DFT results

With transition-state theory on HSE06-D3(BJ)//r2SCAN+rVV10, we obtain for HfCl4 adsorbed on a full inhibitor layer of butanethiol (bound by BuSH + OH* → C4H9S* + H2O; 5.2 per nm²), less one molecule per cell, on a-InGaZnO4 with an OH site density of 6.9 sites/nm² (supercell area 1.16 nm², p_gas = 10 Pa) (remark: not checked against measurements; one patch of a glass that a learned potential made; the slab has a lower form; with estimated vibrations) a log10 of the equilibrium fractional coverage by the intact molecule, ignoring reactions (250 °C) of -4.8. Calculations on bis(cyclopentadienyl)ruthenium adsorbed on a full inhibitor layer of (dimethylamino)trimethylsilane (bound by SiMe3(NMe2) + H* → SiC3H9* + C2H7N; 0.7 per nm²) on methyl-functionalized amorphous SiO2 (model of SiOCH) with 2.8 Si-CH3/nm² and 1.4 OH/nm² (supercell area 1.45 nm², p_gas = 10 Pa) with transition-state theory on r2SCAN+rVV10 (remark: not checked against measurements; one patch of a glass that a learned potential made; the slab may have a lower form; with estimated vibrations) yield a log10 of the equilibrium fractional coverage by the intact molecule, ignoring reactions (250 °C) of -7.3. With transition-state theory on optB88-vdW//r2SCAN+rVV10, we obtain for RuO4 adsorbed on a full inhibitor layer of butylphosphonic acid (bound by BuPO3H2 → PC4H10O3* + ½ H2; 5.4 per nm²), less one molecule per cell, on bare Cu(111) (1.48 nm² cell, gas at 10 Pa) (remark: not checked against measurements; it binds more strongly between the inhibitors; the adsorbed precursor is ionized, so this holds only at about one per cell; the reference layer relaxed to a lower form; with estimated vibrations) a log10 of the equilibrium fractional coverage by the intact molecule, ignoring reactions (250 °C) of -4.6. With transition-state theory on r2SCAN+rVV10, we obtain for MoCl5 adsorbed on a full inhibitor layer of trimethoxy(propyl)silane (bound by Si(nPr)(OMe)3 + H* → SiC5H13O2* + CH4O; 2.3 per nm²) on hydroxylated monoclinic ZrO2(-111) with 4.5 bridging OH nm⁻² (supercell area 1.33 nm², p_gas = 10 Pa) (remark: not checked against measurements; with estimated vibrations) a log10 of the equilibrium fractional coverage by the intact molecule, ignoring reactions (400 °C) of -9.9. With transition-state theory on rev-vdW-DF2//r2SCAN+rVV10, we obtain for H2O adsorbed on a full inhibitor layer of acetylacetone (enol) (bound by Hacac + OH* → C5H7O2* + H2O; 3.1 per nm²) on a-Ta2O5 with an OH site density of 4.7 sites/nm² (supercell area 1.27 nm², p_gas = 10 Pa) (remark: r2SCAN+rVV10 missed its lab check on layers' densities and losses; one patch of a glass that a learned potential made; the slab has a lower form) a log10 of the equilibrium fractional coverage by the intact molecule, ignoring reactions (250 °C) of -7.0. With transition-state theory on r2SCAN+rVV10, we obtain for bis(2,4-dimethylpentadienyl)ruthenium adsorbed on a full inhibitor layer of (dimethylamino)trimethylsilane (bound by SiMe3(NMe2) → SiC5H14N* + ½ H2; 1.9 per nm²) on clean (0001) surface of ruthenium (supercell area 1.57 nm², p_gas = 10 Pa) (remark: not checked against measurements; with estimated vibrations) a log10 of the equilibrium fractional coverage by the intact molecule, ignoring reactions (250 °C) of -12.7. Calculations on bis(cyclopentadienyl)ruthenium adsorbed on a full inhibitor layer of butanal (bound by butanal → C4H8O*; 0.9 per nm²) on a-Si3N4 slab terminated by NH2 (4.3 nm⁻²) and NH (4.3 nm⁻²) (supercell area 1.16 nm², p_gas = 10 Pa) with transition-state theory on rev-vdW-DF2//r2SCAN+rVV10 (remark: not checked against measurements; one patch of a glass that a learned potential made; the slab has a lower form; with estimated vibrations) yield a log10 of the equilibrium fractional coverage by the intact molecule, ignoring reactions (250 °C) of -5.6. Calculations on benzotriazole adsorbed on clean (110) surface of molybdenum (supercell area 1.12 nm², p_gas = 10 Pa) with transition-state theory on r2SCAN+rVV10 yield a log10 of the equilibrium fractional coverage by the intact molecule, ignoring reactions (250 °C) of 0.0. Calculations on tetrakis(dimethylamido)hafnium adsorbed on a full inhibitor layer of ethanol (bound by EtOH + OH* → C2H5O* + H2O; 5.4 per nm²) on a-Al2O3 with an OH site density of 7.2 sites/nm² (supercell area 1.11 nm², p_gas = 10 Pa) with transition-state theory on ωB97M-V//r2SCAN+rVV10 (remark: not checked against measurements; one patch of a glass that a learned potential made; the slab has a lower form; with estimated vibrations) yield a log10 of the equilibrium fractional coverage by the intact molecule, ignoring reactions (250 °C) of -7.1. With transition-state theory on rev-vdW-DF2//r2SCAN+rVV10, we obtain for H2 adsorbed on amorphous TiO2 with 4.1 OH/nm², functionalized by O-H* + MoO2Cl2 → O-MoO2Cl* + HCl (supercell area 1.46 nm², p_gas = 10 Pa) (remark: not checked against measurements; one patch of a glass that a learned potential made; the precursor's own reaction is doubtful) a log10 of the equilibrium fractional coverage by the intact molecule, ignoring reactions (250 °C) of -7.2. With transition-state theory on rev-vdW-DF2//r2SCAN+rVV10, we obtain for H2 adsorbed on amorphous HfO2 with 6.7 OH/nm², functionalized by O-H* + MoO2Cl2 → O-MoO2Cl* + HCl (supercell area 1.19 nm², p_gas = 10 Pa) (remark: not checked against measurements; one patch of a glass that a learned potential made) a log10 of the equilibrium fractional coverage by the intact molecule, ignoring reactions (250 °C) of -7.5. With transition-state theory on rev-vdW-DF2//r2SCAN+rVV10, we obtain for bis(ethylbenzene)molybdenum adsorbed on a full inhibitor layer of butanal (bound by butanal → C4H7O* + ½ H2; 5.6 per nm²) on bare (100) face of TiN (supercell area 1.78 nm², p_gas = 10 Pa) (remark: not checked against measurements; its electronic state is in doubt; with estimated vibrations) a log10 of the equilibrium fractional coverage by the intact molecule, ignoring reactions (250 °C) of -9.9.